Computed values

formula & symmetry & system & theory & result \\
\hline
Mg10RhNi3 & P63/mmc & - & DFT-PBE & highest spin moment of any atom 0.000 μ_B \\
Cr1 P1 S4 & - & sheet, biaxially strained in plane by -1% & DFT-PBEsol & highest spin moment of any atom 2.595 μ_B; energy relative to the unstrained structure 1.837 meV atom⁻¹; average in-plane stress (tensile positive) -0.758 N/m \\